Calculated properties

F6 Fr2 Ir1 Na1 (Fm$\bar{3}$m) by DFT (r2SCAN) → mean atomic volume 17.5 Å³ per atom
Tm(HCO$_{2}$)$_{3}$ (R3m) by DFT (r2SCAN) → mean atomic volume 9.1 Å³ per atom